Computed values

| crystal | space group | theory | result |
|---|---|---|---|
| orthorhombic aluminum germanide Al₅Ge | Cmmm, no. 65 | r2SCAN | interband ε2 (0.5 eV) 193; interband ε2 (0.75 eV) 107; interband ε2 (1 eV) 77; interband ε2 (1.25 eV) 51; interband ε2 (1.5 eV) 42; interband ε2 (2 eV) 30 |
| monoclinic strontium yttrium silver sulfide SrYAgS₃ | C2/m, no. 12 | r2SCAN | distance to the next valence band 0.56 eV |
| monoclinic intermetallic Ba₅Cu | Cm, no. 8 | r2SCAN | field gradient Vzz (Cu) 3.18 ×10²¹ V/m²; field gradient's asymmetry (Cu) 0.23; quadrupole coupling size (Cu) 16.9 MHz; highest NQR line (Cu) 8.53 MHz |
| orthorhombic intermetallic Ca₂Pd₅Ga₅ | Pmmm, no. 47 | r2SCAN | states at the Fermi level 0.37 per eV per atom |
| monoclinic intermetallic Ba₈MgZn₂ | C2/m, no. 12 | r2SCAN | field gradient Vzz (Mg) 0.59 ×10²¹ V/m²; field gradient's asymmetry (Mg) 0.77; quadrupole coupling size (Mg) 2.86 MHz; highest NQR line (Mg) 0.786 MHz; field gradient Vzz (Zn) -5.02 ×10²¹ V/m²; field gradient's asymmetry (Zn) 0.33 |
| monoclinic bismuth tantalum oxide BiTa₃O₉ | P2₁/m, no. 11 | r2SCAN | elastic constant (C46) -2.1 GPa |
| orthorhombic intermetallic PtCu₅ | Cmmm, no. 65 | r2SCAN | elastic constant (C11) 231 GPa; elastic constant (C12) 159 GPa; elastic constant (C13) 154 GPa; elastic constant (C22) 218 GPa; elastic constant (C23) 161 GPa; elastic constant (C33) 228 GPa |
| monoclinic intermetallic Ca₃Cu₄Zn₂ | C2/m, no. 12 | r2SCAN | interband ε2 (0.5 eV) 90; interband ε2 (0.75 eV) 37; interband ε2 (1 eV) 22; interband ε2 (1.25 eV) 20; interband ε2 (1.5 eV) 18; interband ε2 (2 eV) 12 |
| cubic intermetallic ScFeRhIr | F4̄3m, no. 216 | r2SCAN | mean Bader charge (Sc) 1.60 e; mean Bader charge (Fe) 0.66 e; mean Bader charge (Rh) -0.84 e; mean Bader charge (Ir) -1.43 e |
| MgNi4Zn5 | P4/mmm | r2SCAN | states at the Fermi level per eV per atom of its element (Ni 3d) 0.59; states at the Fermi level per eV per atom of its element (Zn 3d) 0.009 |
| NbPd2Pt9 | P4/mmm | r2SCAN | resistivity times mean free path along worst axis 12.0 ×10⁻¹⁶ Ω m² |
| tetragonal Ba₂Tb₂Cu₂Ti₂O₁₁ | P4/mmm, no. 123 | r²SCAN+U | volume 12.4 Å³ per atom |